DFT results

compound; symmetry; system; method; remark; result
CCHCHCCHC on the (111) surface of rhodium precovered with 4.0 CO species per nm²; -; in-plane cell area 1.01 nm²; RPBE//rev-vdW-DF2; the same calculation in rev-vdW-DF2 missed its lab check on clean surfaces; "formation energy with CH4(g) and H2(g) as reference states 8.52 eV; shift in adsorption energy vs. the clean surface (positive if weaker) 0.19 eV"
gas-phase reaction Ru(C2H5)Cp(CO)2 + B(OH)(OSiH3)2 → Ru(OB(OSiH3)2)Cp(CO)2 + C2H6; -; "second reactant: a molecular model of boron's hydroxyl; surface modeled: silica"; transition-state theory with Eckart tunneling on ωB97M-V//ωB97X-D3(BJ); not checked against measurements; "common logarithm of the limiting high-pressure reaction probability per collision at 100 °C -25.7; common logarithm of the limiting high-pressure reaction probability per collision at 200 °C -21.7; common logarithm of the limiting high-pressure reaction probability per collision at 300 °C -19.1; common logarithm of the limiting high-pressure reaction probability per collision at 400 °C -17.3"
the reaction SiHI* → SiH* + I* on Cu(111); -; -; harmonic transition-state theory on RPBE//rev-vdW-DF2; -; "decadic logarithm of the forward rate coefficient in s⁻¹ at 200 °C 9.9; decadic logarithm of the forward rate coefficient in s⁻¹ at 300 °C 10.3; decadic logarithm of the forward rate coefficient in s⁻¹ at 400 °C 10.6; log10 of the reverse rate constant in s⁻¹ at 300 °C, per site at unit coverages 7.5"
cyclo[C(CH2CH3)(SiH3)CHCHCHCH](a) → cyclo[C(CH2CH3)(SiH2)CHCHCHCH](a) + H(a) step on a CoSi2(111) slab with Si termination; -; -; harmonic transition-state theory on r2SCAN+rVV10//rev-vdW-DF2; the same calculation in rev-vdW-DF2 missed its lab check on barriers; "decadic logarithm of the forward rate coefficient in s⁻¹ at 200 °C 10.0; decadic logarithm of the forward rate coefficient in s⁻¹ at 300 °C 10.0; decadic logarithm of the forward rate coefficient in s⁻¹ at 400 °C 9.9; log10 of the reverse rate constant in s⁻¹ at 300 °C, per site at unit coverages -2.5; log10 of the reactive uptake coefficient per gas-surface collision at T = 300 °C -2.1"
m-phase HfO2 (P21/c) with a cerium content of 6.25% of all cations; -; epitaxially strained to the (111) plane of the polar phase at -2% biaxial strain, in its own lowest-energy orientation, single Hf30Ce2O64 SQS; DFT-LDA; "not checked against measurements; the monoclinic phase is strongly distorted"; calculated bandgap (counting any defect levels) 2.29 eV
V/N co-substituted polar orthorhombic Hf0.5Zr0.5O2, V at 6.25% of the cation sublattice and N at 3.12% of the anion sublattice; -; σ = 0, Hf15Zr15V2O62N2 SQS (one configuration), homogeneous P reversal through Pbcm, O anions traversing the metal planes; HSE06 on r2SCAN+rVV10 geometries; -; calculated bandgap (at the transition state) 3.78 eV
bare Mo(110); -; "reaction MoO2Cl2 → MoO2Cl2* (between the inhibitors) at a full inhibitor layer of trimethoxy(propyl)silane (bound by Si(nPr)(OMe)3 → SiC5H13O2* + CH2O* + ½ H2; 2.0 per nm²), 1.54 nm² cell, gas at 10 Pa"; transition-state theory on optB88-vdW//r2SCAN+rVV10; "not checked against measurements; from a constrained structure, not a true saddle; the top may be a constrained point on the way into the layer; with estimated vibrations"; "log10 of the backward rate constant (s⁻¹) at 400 °C -5.8; log10 of the reactive uptake coefficient at 400 °C 0.0"
clean W(110) surface; -; "reaction HfCp(NMe2)3 → C11H22HfN3* + H* (by C-H scission; HfCp(NMe2)3 = (cyclopentadienyl)tris(dimethylamido)hafnium) at a full inhibitor layer of HCOOH (bound by HCOOH → CHO2* + ½ H2; 7.4 per nm²), A = 1.48 nm² per cell"; r2SCAN+rVV10; the inhibitors move aside, over an unknown barrier; "r‡(C–H) for the reacting atoms 1.51 Å; r‡(H–W) for the reacting atoms 1.92 Å; r‡(C–W) for the reacting atoms 3.31 Å"
Al(N(CH3)2)3Br* decomposition to Al(N(CH3)2)3* + Br* on the Al termination of Al3Ta(110); -; -; rev-vdW-DF2; this method missed its lab check; forward barrier Ea,fwd, referenced to the adsorbed reactant 0.67 eV
pristine TiN (100) facet; -; "C atom (bonded to 3 H and N; one of 3 alike) of intact adsorbed NMe3, surface coverage 0.86 nm⁻²"; r2SCAN ΔSCF on r2SCAN+rVV10 geometries; "not checked against measurements; the hole is probably overscreened in this small cell"; "core-level C 1s binding-energy shift (relative to C bonded to 3 H and N in gaseous NMe3, after adding the adsorbate-free surface's work function) -1.46 eV; final-state (screening) part of the C 1s shift (relative to C bonded to 3 H and N in gaseous NMe3, after adding the adsorbate-free surface's work function) -2.27 eV"
amorphous-phase InGaZnO4; -; "Ga atom (neighbours O at 1.86, 1.92, 1.94 and 1.96 Å; H at 1.65 Å; nearest metal Zn at 2.81 Å; 1.65 Å from the defect) at interstitial H (charge -1; as H on metal; nearest metals Ga at 1.7 Å, Zn at 1.7 Å, Zn at 2.8 Å, Ga at 3.1 Å and Zn at 3.2 Å)"; r2SCAN ΔSCF; "not checked against measurements; a learned potential made the glass; usually not the lowest form at this charge; without the cell's charged background, about 0.2 eV higher per unit of positive charge"; Ga 2p core-level binding energy shift relative to the Ga average in the defect-free film -0.44 eV
cubic boron arsenide; -; cobalt-for-boron substitution (CoB), lowest-energy structure taken separately for each charge; r²SCAN; not checked against measurements; "relaxation volume of the defect with charge 0 10.4 Å3; lowest (most negative or least positive) strain derivative of the formation energy among defect orientations, (001) biaxial tension, q = 0 -224 meV/%; largest (most positive or least negative) strain derivative of the formation energy among defect orientations, (001) biaxial tension, q = 0 -99 meV/%; lowest slope of formation energy vs. tensile strain among defect orientations, uniaxial stress along [110], charge 0 -110 meV/%; rate of change of the formation energy with uniaxial-stress tensile strain along [110], q = 0, highest value over orientations -48 meV/%"
amorphous phase of In-Ga-Zn-O with 4:1:1 cation stoichiometry; -; "In atom (bonded to 6 O; to 5 O without the defect; 3.49 Å from the defect) at interstitial H (charge -1; as a hydroxyl; nearest metals Zn at 2.3 Å, In at 2.5 Å, In at 2.6 Å, In at 2.6 Å and In at 2.8 Å)"; HSE06 on r2SCAN geometries; "such values missed their lab check, which had only other elements; a learned potential made the glass; it may ionize in a larger cell; metals trap two of the electrons, and in HSE06 such forms are almost never as stable as charge +1"; QCC C_Q for In-115 286 MHz
Al/F co-substituted polar orthorhombic ZrO2, Al at 12.5% of the cation sublattice and F at 6.25% of the anion sublattice; -; zero stress, single Zr28Al4O60F4 SQS, single domain, axis 1 ∥ long axis, axis 3 ∥ P (fluorite reference); r2SCAN+rVV10; "the polar phase is strongly distorted; a more distorted form of the stress-free polar phase is lower"; "e33 (clamped-ion) 0.38 C/m²; piezoelectric tensor component e33, internal-displacement contribution -2.86 C/m²; clamped-ion elastic constant C33 432 GPa"
La/Ga co-doped CaTiO3 perovskite (2 La replacing Ca and 2 Ga replacing Ti per 8 f.u.); -; one stress-free SQS supercell, Pm symmetry, apc ≤ bpc ≤ cpc; DFT-LDA; "not checked against measurements; the perovskite cell's tilts and polarity may come from its cation order; the cell is polar, so this may be a frozen ferroelectric's response; includes local shifts around the defects"; polarization estimated from nominal ionic charges 1.1 μC/cm²
wurtzite gallium(III) nitride; -; fluorine–fluorine complex (F_N–F_i), charge +1, atom: F with 2 Ga at 1.85 to 1.91 Å and 1 F at 2.13 Å, part of the defect; PBEsol ΔSCF on r2SCAN geometries; such values missed their lab check, which had only other elements; F 1s BE shift referenced to the fluorine-on-nitrogen defect with charge +2 -1.35 eV
Si(100)-(2×1), with one OH and one H on each dimer, and every OH on the same side of the row; -; "bis(ethylcyclopentadienyl)ruthenium adsorbed on a full inhibitor layer of (dimethylamino)trimethylsilane (bound by SiMe3(NMe2) + H* → SiC3H9* + C2H7N; 3.4 per nm²), 1.18 nm² cell, gas at 10 Pa"; transition-state theory on rev-vdW-DF2//r2SCAN+rVV10; "not checked against measurements; crowded by its periodic images; with estimated vibrations"; common logarithm of the fraction of sites occupied by the intact molecule at equilibrium at 250 °C, disregarding reactions -9.4
[Pt(OH)4(H2O)2]⁰(aq); -; octahedral, S = 0; ωB97M-V/SMD//B3LYP-D4 with no outer waters; -; "IAO partial charge of Pt 1.73 e; IAO group charge averaged over the water ligands 0.20 e; average intrinsic atomic orbital (IAO) charge per OH ligand -0.53 e; max q_IAO(H) 0.446 e"
fluorinated β-Ga2O3(010), with 11.6 F per nm²; -; ligand transfer F* + AlCl(CH3)2 → Cl* + AlF(CH3)2, which hands Cl to a top Ga atom (originally bonded to 3 F and 2 O), 1.37 nm² cell; transition-state theory on rev-vdW-DF2//r2SCAN+rVV10; "r2SCAN+rVV10 missed its lab check on barriers; a higher saddle may lie on the way; a lower path may exist; the products lie above the transition state; the surface is metastable, as it has a lower form"; "log10 of the kinetic constant in s⁻¹ for the adsorbed molecule passing over the barrier at 150 °C 8.6; log10 of the kinetic constant in s⁻¹ for the adsorbed molecule passing over the barrier at 250 °C 9.5; log10 of the kinetic constant in s⁻¹ for the adsorbed molecule passing over the barrier at 350 °C 10.1"
SiO2 (amorphous, ordinary density, from bond switching); -; one He atom, saddle point at a single cell's diffusion bottleneck, in an Si11O11 ring, centered 2.53 Å from the closest atom of the guest-free glass, closest contact d(He–O) = 2.57 Å; r2SCAN+rVV10; the glass is a bond-switching model; "Bader charge on He -0.01 e; max. glass-atom displacement 0.04 Å; energy cost of deforming the glass 0.01 eV"
gaseous c-C4H2F6; -; name: 1,1,2,2,3,3-hexafluorocyclobutane; binary-encounter-Bethe (BEB) theory on Hartree-Fock orbitals with an ωB97M-V threshold; "not checked against measurements; its ionization threshold is unsure"; "σ_ion (total, electron impact, 100 eV) 11.4 Å²; σ_ion (total, electron impact, 200 eV) 10.7 Å²; σ_ion (total, electron impact, 500 eV) 7.11 Å²; σ_ion (total, electron impact, 1000 eV) 4.54 Å²"
reaction SeF5(g) + e⁻ → SeF4⁺(g) + F⁻(g) + e⁻; -; -; B2GP-PLYP-D3(BJ)//ωB97X-D3(BJ); not checked against measurements; Eth (thermochemical, 0 K) 10.27 eV
amorphous Ga-Zn-O with Ga:Zn = 5:1; -; "Ga atom (with a share of the trapped electrons; neighbours O at 1.90, 1.98 and 1.98 Å; nearest metal Ga at 2.58 Å; 1.62 Å from the defect) at an O vacancy (charge 0; the missing O was bonded to 2 Ga and 1 Zn; nearest metals Ga at 1.6 Å, Ga at 1.8 Å, Zn at 2.5 Å, Ga at 3.0 Å and Ga at 3.3 Å)"; r²SCAN; "not checked against measurements; a learned potential made the glass; with the core hole its sign may differ"; "initial-state chemical shift of the Ga 1s binding energy from its mean in the defect-free film 0.28 eV; defect-induced initial-state shift in the Ga 1s binding energy of the same atom -0.01 eV"
alpha-silicon nitride; P31c; manganese interstitial (Mn_i), Δμi = 0 for all elements, relative to the elemental phases; HSE; "a lower state may be missing; a hybrid suits this metal reservoir poorly; not checked against measurements"; "defect formation enthalpy with the Fermi energy at midgap 2.15 eV; defect charge state q (EF at midgap) 2 e; defect formation energy ΔHD,q (q = +2, EF = EV) -3.98 eV; defect formation energy ΔHD,q (q = +1, EF = EV) -0.59 eV; defect formation energy ΔHD,q (q = 0, EF = EV) 4.15 eV; defect formation energy ΔHD,q (q = -1, EF = EV) 9.29 eV"